RPBE//rev-vdW-DF2 run on splitting of chemisorbed AlFI into adsorbed AlI and a fluorine adatom on Al-terminated Al3Ta(110) finished: forward activation barrier from the adsorbed reactant = 0.63 eV
LAK on r²SCAN geometries run on amorphous phase of InGaZnO4 (3 K/ps quench), O atom (bonded to 1 In and 3 Zn at 1.94 to 2.23 Å), pristine, quenched model 8 (remark: such values missed their lab check; a learned potential made the glass) finished: oxygen-17 quadrupolar coupling C_Q = -2.29 MHz